Computed values

According to DFT (r2SCAN), Sc2CBr (No. 166) has a reaction exothermicity with solid magnesium of 0.00 eV/atom.